DFT results

[GGA-PBEsol] antiperovskite Y₃AlC, Hg replacing Al, 1 in 8: computed gap between filled and empty levels = 0.000 eV